Simulation summary

r2SCAN gives tetragonal ordered Sr0.5Ca0.5Cu2As2 (P4mm, tetragonal) a volume of 18.1 Å³ per atom.
r2SCAN gives monoclinic TaSmO4 (C2/c, monoclinic) a volume of 12.9 Å³ per atom.
r2SCAN predicts that monoclinic GaYGeO5 (P21, monoclinic) has a volume of 11.0 Å³ per atom.
r2SCAN+rVV10 gives rhombohedral Bi2TeCl (R-3m, rhombohedral) a volume of 33.7 Å³ per atom.